Q: What does PBEsol give for the (11-20) surface of 2H-CuScO2 (P63/mmc) (8.0 Å film)?
A: The CBM depth below vacuum is 2.14 eV.

Task: estimate the PBE+D3(BJ) result for a sheet of In8Te2Se5S (Pm, #6) (2-layer) (remark: doubtful).
Answer: CBM depth below vacuum 4.53 eV

Q: What does HSE06@PBE give for the (001) facet of K4NaCl5 (I4/m, #87) (9.2 Å slab)?
A: The CBM depth below vacuum is 1.04 eV.

Q: What does LAK give for the (110) surface of TaP (I41md) (8.3 Å film)?
A: The CBM depth below vacuum is 3.92 eV.

Task: estimate the PBEsol result for the (110) facet of MgCdS2 (P4/mmm, #123) (10.6 Å slab).
Answer: CBM depth below vacuum 4.53 eV

Q: What does PBE0@PBE give for the (11-20) surface of GaTaC2 (R3m) (3.4 Å film)?
A: The CBM depth below vacuum is 2.65 eV.

Q: What does PBEsol give for the (10-10) surface of Zn2SSe (P63mc) (6.7 Å film)?
A: The CBM depth below vacuum is 3.84 eV.

Task: estimate the LDA result for the (11-20) facet of ZnSiSe3 (R3c, #161) (9.7 Å slab) (remark: doubtful: the cells may differ in a second way, such as a distortion that only some of them made, so their differences needn't come from the stated change).
Answer: CBM depth below vacuum 3.99 eV

Q: What does LDA give for Cl substituting for Br in a sheet of MoAsBr (1 in 12) (remark: doubtful)?
A: The CBM depth below vacuum is 5.32 eV.

Task: estimate the PBE result for the (110) surface of diamond-cubic Ge (Fd-3m) (14.3 Å film, hydrogen-capped).
Answer: CBM depth below vacuum 3.94 eV

Task: estimate the PBEsol result for the (010) facet of scotlandite (lead sulfite) (10.6 Å slab).
Answer: CBM depth below vacuum 3.05 eV

Task: estimate the PBE result for the (11-20) facet of InAl2Sb3 (P3m1, #156) (8.8 Å slab).
Answer: CBM depth below vacuum 4.03 eV

Q: What does HSEsol give for a sheet of As4SeS5?
A: The CBM depth below vacuum is 3.49 eV.

Q: What does RPBE+D3 give for the (11-20) facet of InGaNSb (P3m1, #156) (7.7 Å slab)?
A: The CBM depth below vacuum is 4.07 eV.

Task: estimate the HSE06@PBE result for a sheet of InGa5Te6 (Cm) (1 layer).
Answer: CBM depth below vacuum 3.27 eV

Q: What does PBEsol give for the (001) facet of rock-salt cesium chloride (Fm-3m, #225) (13.8 Å slab)?
A: The CBM depth below vacuum is 1.08 eV.

Q: What does LAK give for a sheet of 2H-CdI2 (P-3m1) (4 layers)?
A: The CBM depth below vacuum is 3.61 eV.

Q: What does PBE0@PBE give for a sheet of W2S3Se (P2/m, #10) (4-layer)?
A: The CBM depth below vacuum is 3.19 eV.

Task: estimate the LDA result for the (11-20) facet of MgCdZnO3 (P3m1, #156) (7.9 Å slab).
Answer: CBM depth below vacuum 4.72 eV

Q: What does PBEsol+D3(BJ) give for the (10-10) facet of hexagonal zinc selenide (7.0 Å slab)?
A: The CBM depth below vacuum is 3.87 eV.
Experiment gives ZnSe (F-43m) an electron affinity of 3.9 eV.

Q: What does PBE give for the (100) facet of Te5Se (C2, #5) (11.7 Å slab)?
A: The CBM depth below vacuum is 4.57 eV.

Task: estimate the PBE+D3(BJ) result for a sheet of 4H-PbI2 (P63mc) (3 layers).
Answer: CBM depth below vacuum 3.82 eV

Q: What does rSCAN give for the (010) facet of AlGaAs2 (Cm, #8) (4.0 Å slab)?
A: The CBM depth below vacuum is 3.74 eV.

Q: What does HSE06@PBE give for the (0001) facet of alpha-quartz silica (P3221, #154) (9.1 Å slab)?
A: The CBM depth below vacuum is 4.10 eV.
In experiments on SiO2 (phase not stated), the electron affinity is 0.9 eV.